{"compound": "AlB2-type YB2", "space_group": "P6/mmm", "method": "DFT-PBEsol", "single-crystal elastic constant C13 [GPa]": 86.38, "single-crystal elastic constant C33 [GPa]": 350.8, "single-crystal elastic constant C44 [GPa]": 172.2, "νH": 0.144, "longitudinal acoustic velocity (polycrystalline average) [km s⁻¹]": 8.658, "vt (polycrystal) [km s⁻¹]": 5.581}
{"compound": "tetragonal Ti-Cu-Al compound TiCu2Al", "space_group": "P4mm", "method": "DFT-r2SCAN", "single-crystal elastic constant C13 [GPa]": 131.4, "single-crystal elastic constant C33 [GPa]": 147.1, "single-crystal elastic constant C44 [GPa]": 105.3, "νH": 0.341, "longitudinal acoustic velocity (polycrystalline average) [km s⁻¹]": 5.762, "vt (polycrystal) [km s⁻¹]": 2.831}
{"compound": "tetragonal GePbC2", "space_group": "P-4m2", "method": "DFT (LDA)", "single-crystal elastic constant C13 [GPa]": 98.06, "single-crystal elastic constant C33 [GPa]": 258.6, "single-crystal elastic constant C44 [GPa]": 143.2, "νH": 0.200, "longitudinal acoustic velocity (polycrystalline average) [km s⁻¹]": 5.808, "vt (polycrystal) [km s⁻¹]": 3.555}
{"compound": "rhombohedral molybdenum vanadium carbide (MoVC2)", "space_group": "R-3m", "method": "DFT-PBEsol", "single-crystal elastic constant C13 [GPa]": 233.8, "single-crystal elastic constant C33 [GPa]": 555.3, "single-crystal elastic constant C44 [GPa]": 239.5, "intraband plasma frequency ωp (isotropic average) [eV]": 6.784, "intraband plasma frequency ωp (E ∥ ab) [eV]": 6.804, "free-carrier plasma energy in the c direction [eV]": 6.743}
{"compound": "rhombohedral aluminum zirconium carbide (AlZrC2)", "space_group": "R-3m", "method": "DFT-PBEsol", "single-crystal elastic constant C13 [GPa]": 128.6, "single-crystal elastic constant C33 [GPa]": 312.5, "single-crystal elastic constant C44 [GPa]": 52.06, "intraband plasma frequency ωp (isotropic average) [eV]": 5.621, "intraband plasma frequency ωp (E ∥ ab) [eV]": 5.831, "free-carrier plasma energy in the c direction [eV]": 5.174}
{"compound": "ZnSiO3", "space_group": "R-3c", "method": "DFT-PBEsol", "single-crystal elastic constant C13 [GPa]": 71.76, "single-crystal elastic constant C33 [GPa]": 146.6, "single-crystal elastic constant C44 [GPa]": 28.20, "νH": 0.351, "longitudinal acoustic velocity (polycrystalline average) [km s⁻¹]": 6.393, "vt (polycrystal) [km s⁻¹]": 3.061}
{"compound": "tetragonal Lu-Au compound LuAu2", "space_group": "I4/mmm", "method": "DFT-PBEsol", "single-crystal elastic constant C13 [GPa]": 92.45, "single-crystal elastic constant C33 [GPa]": 246.2, "single-crystal elastic constant C44 [GPa]": 50.80, "intraband plasma frequency ωp (isotropic average) [eV]": 5.158, "intraband plasma frequency ωp (E ∥ ab) [eV]": 5.193, "free-carrier plasma energy in the c direction [eV]": 5.087}
{"compound": "D022 titanium trialuminide", "space_group": "I4/mmm", "expt.": "C13 45.5 GPa (tetragonal, single crystal), C33 217.5 GPa (tetragonal, single crystal), C44 92 GPa (tetragonal, single crystal)", "method": "DFT-r2SCAN", "single-crystal elastic constant C13 [GPa]": 49.76, "single-crystal elastic constant C33 [GPa]": 236.4, "single-crystal elastic constant C44 [GPa]": 104.4, "intraband plasma frequency ωp (isotropic average) [eV]": 4.412, "intraband plasma frequency ωp (E ∥ ab) [eV]": 4.543, "free-carrier plasma energy in the c direction [eV]": 4.136}
{"compound": "tetragonal gallium aluminum antimonide (GaAlSb2)", "space_group": "P-4m2", "expt.": "Al0.5Ga0.5Sb (alloy, F-43m): Knoop hardness 335 kgf/mm², or 3.29 GPa (polycrystal)", "method": "DFT-PBEsol", "single-crystal elastic constant C13 [GPa]": 38.84, "single-crystal elastic constant C33 [GPa]": 80.98, "single-crystal elastic constant C44 [GPa]": 37.89, "νH": 0.261, "Vickers hardness (empirical model) [GPa]": 4.533, "longitudinal acoustic velocity (polycrystalline average) [km s⁻¹]": 4.367}
{"compound": "tetragonal cadmium zinc sulfide (CdZnS2)", "space_group": "P-4m2", "method": "DFT-PBEsol", "single-crystal elastic constant C13 [GPa]": 60.99, "single-crystal elastic constant C33 [GPa]": 92.48, "single-crystal elastic constant C44 [GPa]": 33.79, "νH": 0.346, "longitudinal acoustic velocity (polycrystalline average) [km s⁻¹]": 4.709, "vt (polycrystal) [km s⁻¹]": 2.287}
{"compound": "tetragonal Ti-Ta-Ru compound TiTaRu2", "space_group": "P4/mmm", "method": "DFT-PBEsol", "single-crystal elastic constant C13 [GPa]": 227.7, "single-crystal elastic constant C33 [GPa]": 316.0, "single-crystal elastic constant C44 [GPa]": 94.40, "νH": 0.358, "longitudinal acoustic velocity (polycrystalline average) [km s⁻¹]": 5.433, "vt (polycrystal) [km s⁻¹]": 2.554}
{"compound": "WSiC2", "space_group": "P3m1", "method": "DFT-r2SCAN", "single-crystal elastic constant C13 [GPa]": 124.8, "single-crystal elastic constant C33 [GPa]": 497.9, "single-crystal elastic constant C44 [GPa]": 82.47, "intraband plasma frequency ωp (isotropic average) [eV]": 3.853, "intraband plasma frequency ωp (E ∥ ab) [eV]": 3.836, "free-carrier plasma energy in the c direction [eV]": 3.885}
{"compound": "tetragonal Ta-Nb-W compound TaNbW2", "space_group": "P4/mmm", "method": "DFT-r2SCAN", "single-crystal elastic constant C13 [GPa]": 188.2, "single-crystal elastic constant C33 [GPa]": 383.0, "single-crystal elastic constant C44 [GPa]": 58.76, "intraband plasma frequency ωp (isotropic average) [eV]": 8.016, "intraband plasma frequency ωp (E ∥ ab) [eV]": 7.990, "free-carrier plasma energy in the c direction [eV]": 8.069}
{"compound": "tetragonal indium gallium aluminum nitride (In2GaAlN4)", "space_group": "P-42m", "method": "DFT-PBEsol", "single-crystal elastic constant C13 [GPa]": 133.7, "single-crystal elastic constant C33 [GPa]": 222.7, "single-crystal elastic constant C44 [GPa]": 107.8, "νH": 0.298, "Vickers hardness (empirical model) [GPa]": 11.47, "longitudinal acoustic velocity (polycrystalline average) [km s⁻¹]": 6.582}
{"compound": "trigonal NbWCSi", "space_group": "P3m1", "method": "DFT-PBEsol", "single-crystal elastic constant C13 [GPa]": 186.7, "single-crystal elastic constant C33 [GPa]": 455.1, "single-crystal elastic constant C44 [GPa]": 177.0, "intraband plasma frequency ωp (isotropic average) [eV]": 3.893, "intraband plasma frequency ωp (E ∥ ab) [eV]": 3.769, "free-carrier plasma energy in the c direction [eV]": 4.131}
{"compound": "tetragonal magnesium mercury sulfide (MgHgS2)", "space_group": "P-4m2", "system": "+2% isotropic strain within the (001) plane", "method": "DFT-PBEsol", "single-crystal elastic constant C13 [GPa]": 48.71, "single-crystal elastic constant C33 [GPa]": 55.77, "single-crystal elastic constant C44 [GPa]": 24.38, "strain-induced change in total energy [meV atom⁻¹]": 2.617, "⟨σ∥⟩ (tension positive) [GPa]": 0.877, "νH": 0.361}